Calculated properties

r2SCAN+rVV10 with HSE06 band edges predicts that the 2D heterostructure In2Se3-oct/germanium monohydride (remark: unreliable, as it has next to no gap) has a conduction band offset (In$_2$Se$_3$-oct relative to GeH) of -1.74 eV.
r2SCAN+rVV10 gives hexagonal yttrium disilicide (11$\bar{2}$0) covered by tantalum(111) a work of separation per unit area of 3.30 J/m2, a shortest interatomic distance across the interface of 2.64 Å and a contact potential difference of 0.117 eV.